Simulation summary

Calculations on hexagonal copper germanide CuGe (P63/mmc, #194) with r2SCAN yield a heat of formation of 0.12 eV atom⁻¹.

With r2SCANh, we obtain for titania-OI (Pbca, #61) a heat of formation of -3.31 eV atom⁻¹. Experiment gives it a formation enthalpy of -941.8 kJ/mol (brookite, 298 K).